Mg₆Zn₅ (#12) by DFT (r2SCAN) → calculated band gap 0.00 eV
Hf₂CoNi (#38) by DFT (r2SCAN) → calculated band gap 0.00 eV
Cs₂Te₃ (#36) by r2SCAN+rVV10 → calculated band gap 0.78 eV
Pd₈Te₂S (#12) by hybrid DFT (HSE06) → calculated band gap 0.00 eV
RaCuCmO₂(BO₃) (#100) by hybrid DFT (HSE06) → calculated band gap 2.69 eV
SeF (#1) by hybrid DFT (HSE06) → calculated band gap 2.03 eV
BaCdGeSe₄ (#40) by hybrid DFT (HSE06) → calculated band gap 2.50 eV; vs experiment: BaCdGeSe4 (orthorhombic): band gap 1.77 eV
C12H14CdI2N2 (C2/c) by hybrid DFT (HSE06) → calculated band gap 4.33 eV